Compound; System; Theory; Remark; Average inverse relaxation time for phonon-defect scattering at 2 THz (force-constant change ΔK only) [ns⁻¹]; Average inverse relaxation time for phonon-defect scattering at 3 THz (force-constant change ΔK only) [ns⁻¹]; Average inverse relaxation time for phonon-defect scattering at 4 THz (force-constant change ΔK only) [ns⁻¹]; Average inverse relaxation time for phonon-defect scattering at 6 THz (force-constant change ΔK only) [ns⁻¹]; Average inverse relaxation time for phonon-defect scattering at 8 THz (force-constant change ΔK only) [ns⁻¹]; Average inverse relaxation time for phonon-defect scattering at 12 THz (force-constant change ΔK only) [ns⁻¹]
4H-SiC; Ga atom occupying a C lattice site, 4H structure, defect on C_h with net charge +2 and 3 unpaired electrons, carrier scattering not included, 1e20 defects per cm³; r²SCAN + T-matrix and Boltzmann transport; "this method missed its lab check on dopants that give free carriers; the defect's scattering is probably a little low; leaves out scattering by the defect's spin or reorientation"; 0.27; 1.4; 4.8; 88; 150; 100